First-principles data

| crystal | case | method | remark | quadrupole coupling C_Q of ¹⁷O [MHz] | field-gradient asymmetry η |
|---|---|---|---|---|---|
| low-density amorphous InGaZnO4 (5.24 g/cm³) | O atom (neighbours Ga at 1.81 Å (which has 4 O), Zn at 1.99 Å (4 O), Zn at 2.05 Å (4 O), Zn at 2.06 Å (3 O); 2.8 Å from the defect) at an O vacancy holding one H (charge +1; as H on metal; the missing O was bonded to 1 Ga and 2 Zn; nearest metals Ga at 1.9 Å, Zn at 2.1 Å, Zn at 2.2 Å, Zn at 3.0 Å and Ga at 3.0 Å) | HSE06 on r2SCAN geometries | such values missed their lab check; a learned potential made the glass; includes a lasting rearrangement of the glass | -2.84 | 0.79 |